rVV10 predicts that MnGeCl4 (C2/m, monoclinic) has an incompressibility of 24 GPa.